We ran hybrid DFT (HSE06) on the (100) surface of LaNi2SbN in Cmcm (5.6 Å film) and found that its density of states within about 0.2 eV of the Fermi energy is 0.307 states/eV per atom. We ran MACE-MPA-0 (machine-learned potential) on AlIn3O6 in Cm and found that its highest Γ-point phonon frequency of the simulation cell is 671.3 cm-1 and its mixing enthalpy with respect to C2/m In₂O₃ and C2/m Al₂O₃ is 92.73 meV atom⁻¹. When the (110) surface of NbMo in Pm3̄m, #221 (film thickness 9.0 Å) is calculated with DFT (LDA), the density of states within about 0.2 eV of the Fermi energy is 0.886 states/eV per atom. We ran PBEsol+D3 on the (110) surface of Ga₂GeS in I4̄2d, #122 (film thickness 7.9 Å) and found that its ionisation energy is 4.83 eV. We ran hybrid DFT (HSE06) on a Br_F center (5-fold site) in potassium zirconium fluoride in C2/c, #15 (substituted fraction x = 1/24) and found that its unit-cell parameter a is 6.716 Å, its cell length b is 11.87 Å, its c-axis length is 7.072 Å, its average distance from the dopant site to its nearest neighbor is 2.743 Å and its per-atom volume change ΔV/V0 is 5.767 %. We ran DFT-PBEsol on CaHfNi2 in P4/mmm and found that its density of states within about 0.2 eV of the Fermi energy is 0.608 states/eV per atom and its avg. Fermi velocity vF is 4.349 10⁵ m/s. When the (110) surface of Y₃Ag₂Al in P4/mmm, #123 (film thickness 5.0 Å) is calculated with DFT-PBEsol, the density of states within about 0.2 eV of the Fermi energy is 1.380 states/eV per atom. We ran DFT-PBEsol on the (11-20) surface of TiNbCAs in P-3m1 (4.9 Å film) and found that its work function φ is 4.13 eV. We ran SCAN+rVV10 on IrBiSb in P21/c (remark: doubtful: the gap is so narrow that the bands may be crossed or inverted) and found that its theoretical band gap is 0.03 eV. When SrPbScBiO₆ in R3, #146 is calculated with SevenNet-l3i5+D3(BJ) (machine-learned potential), the elastic Debye temperature θD is 261.3 K. When ordered Zr₀.₇₅Ti₀.₂₅MoGe in Pm, #6 is calculated with DFT (r2SCAN), the crystallographic density Dx is 8.068 g/cm³, the mean nearest-neighbor separation is 2.628 Å, the unit-cell parameter a is 6.988 Å, the cell length b is 3.529 Å, the c-axis length is 8.312 Å and the lattice angle β of the conventional cell is 90.06 deg. We ran PET-MAD-S 1.6 (machine-learned potential) on the (112̄0) surface of RaCd₂As₂ in P3̄m1, #164 (film thickness 4.5 Å) and found that its surface energy is 0.53 J m-2. We ran WC on a Bi_Ge center (next to 6 Hf and 3 Pd) in HfPdGe in P31m, #157 (substituted fraction x = 1/9) (remark: doubtful: it includes the strain energy of another functional's geometry) and found that its energy of substitution is 2.00 eV. We ran PBEsol+DMFT on V substituting for Cd in chalcopyrite CdGeP2 in I-42d (10% V) and found that its largest long-lived d-shell local moment in the paramagnetic state is 2.826 Bohr magnetons and its highest instantaneous on-site magnetic moment of the d electrons is 3.048 Bohr magnetons. We ran r²SCAN+SOC on an Al_Zn center in Ca₃Ni₂Zn₂Sb₄ in P3̄m1, #164 (substituted fraction x = 1/6) (remark: doubtful: it includes the strain energy of another functional's geometry) and found that its energy of substitution is -0.17 eV. We ran DFT-PBEsol on a Ca_In center in L12 Pt₃In (substituted fraction x = 1/8) and found that its density of states within about 0.4 eV of the Fermi energy is 0.702 states/eV per atom. When the (110) surface of AgAl in P4/mmm, #123 (film thickness 10.1 Å) is calculated with DFT-PBEsol (remark: doubtful), the density of states within about 0.2 eV of the Fermi energy is 0.409 states/eV per atom. We ran DFT-PBEsol on an O_N center in Hf₄MoC₃N₂ in R3̄m, #166 (substituted fraction x = 1/6) and found that its density of states within about 0.4 eV of the Fermi energy is 0.274 states/eV per atom. We ran DFT-PBEsol on the (100) surface of Mn2AlSi in I4/mmm (5.6 Å film) and found that its net magnetic moment μ is 1.29 μB per atom. When WMoCrC3 in Amm2 is calculated with DFT-PBEsol (remark: doubtful: it relaxed to a cell whose proportions differ from the given one's by over 8%), the bulk modulus K is 374 GPa. We ran hybrid DFT (HSE06) on the (100) surface of NbNiGe in Pnma, #62 (film thickness 9.4 Å) and found that its theoretical band gap is 0.00 eV. When Ta₁₁W in Cmmm, #65 is calculated with EAM (force field), the lowest optical phonon frequency at Γ (imaginary shown as negative) is 70.12 cm-1. We ran DFT (LDA) on Zr₄N in Cmce, #64 (remark: doubtful: it includes the strain energy of another functional's geometry) and found that its enthalpy of formation is -0.97 eV per atom. When a Zn_Ga center in Mg₃Ni₂Ga in Fd3̄m, #227 (substituted fraction x = 1/4) is calculated with hybrid DFT (HSE06), the density of states within about 0.4 eV of the Fermi energy is 0.347 states/eV per atom.